Computed values

Formula, Symmetry, Case, Method, Remark, γ_surf [J/m^2]
orthorhombic Zn3SSeTe, "Imm2, orthorhombic", "(100) facet, slab thickness = 10.1 Å", hybrid DFT (HSE06), -, 0.3
rhombohedral YZrHCl, "R3m, rhombohedral", "(11-20) facet, slab thickness = 5.3 Å", optB88-vdW, doubtful: it includes the strain energy of another functional's geometry, 0.9
CaPtZnAl2, I4mm, "(100) surface, 8.2 Å film", SevenNet-l3i5 (machine-learned potential), -, 0.9
Ti3Nb2Ru5, P4/mmm, "(101) surface, 6.0 Å film", DFT-PBEsol, -, 3.0
tetragonal intermetallic TiTaNb, "I4mm, tetragonal", "(100) facet, slab thickness = 6.5 Å", DFT (r2SCAN), "doubtful: the cells may differ in a second way, such as a distortion that only some of them made, so their differences needn't come from the stated change", 2.2
trigonal RaCd2Sb2 (radium cadmium antimonide), "P-3m1, trigonal", "(11-20) facet, slab thickness = 12.0 Å", DFT (r2SCAN), -, 0.4
rhombohedral Zr2GaN (zirconium gallium nitride), "R3m, rhombohedral", "(11-20) facet, slab thickness = 8.1 Å", DFT (r2SCAN), -, 1.8
tetragonal intermetallic Sc2RuNi, "P4/mmm, tetragonal", "(110) facet, slab thickness = 9.0 Å", DFT (LDA), doubtful: it includes the strain energy of another functional's geometry, 2.2
orthorhombic Mo2Si3C5, "Imm2, orthorhombic", "(010) facet, slab thickness = 15.3 Å", DFT-PBEsol, -, 1.5
monoclinic Cu2CdGeS3Te, "Cm, monoclinic", "(010) facet, slab thickness = 7.9 Å", hybrid DFT (HSE06), -, 0.4
orthorhombic TlCuHfS3 (thallium copper hafnium sulfide), "Cmcm, orthorhombic", "(110) facet, slab thickness = 10.6 Å", r2SCAN+SOC, doubtful: it includes the strain energy of another functional's geometry, 0.6
tetragonal ordered Cs0.2Rb0.8Br, "I4/mmm, tetragonal", "(110) facet, slab thickness = 10.4 Å", mBEEF, doubtful: it includes the strain energy of another functional's geometry, 0.1
SrInAlTe4, P4/nbm, "(100) surface, 12.4 Å film", DFT (r2SCAN), -, 0.2
hexagonal intermetallic CaLaPt4In2, "P-6m2, hexagonal", "(11-20) facet, slab thickness = 4.6 Å", DFT (r2SCAN), -, 1.0
trigonal ScBN2, "P3m1, trigonal", "(11-20) facet, slab thickness = 6.1 Å", DFT (LDA), doubtful: it includes the strain energy of another functional's geometry, -0.7
Cd3Hg2STe4, R3m, "(11-20) surface, 6.8 Å film", DFT (r2SCAN), -, 0.2
tetragonal Li2SrSnSe4 (lithium strontium tin selenide), "I-42m, tetragonal", "(100) facet, slab thickness = 7.0 Å", hybrid DFT (HSE06), -, 0.3
monoclinic Y2Al3Si2 (yttrium aluminum silicide), "C2/m, monoclinic", "(001) facet, slab thickness = 12.9 Å", mBEEF, doubtful: it includes the strain energy of another functional's geometry, 1.1
orthorhombic CeIrSb (cerium iridium antimonide), "Pnma, orthorhombic", "(010) facet, slab thickness = 9.1 Å", PET-OMat-S (machine-learned potential), -, 0.9
rhombohedral intermetallic MgYPt4Al2, "R-3m, rhombohedral", "(11-20) facet, slab thickness = 4.3 Å", hybrid DFT (HSE06), doubtful: it includes the strain energy of another functional's geometry, 1.4
half-Heusler YbPdBi, -, "(110) facet, slab thickness = 4.7 Å", DFT-PBEsol, -, 0.9
Ta2CN, Cmc21, "(110) surface, 8.2 Å film", HSE03, doubtful: it includes the strain energy of another functional's geometry, 2.9
trigonal RbGeO6I, "P312, trigonal", "(11-20) facet, slab thickness = 7.6 Å", hybrid DFT (HSE06), -, 0.8
Ti3Co2Cu, P-3m1, "(10-10) surface, 10.9 Å film", DFT (r2SCAN), doubtful, 2.4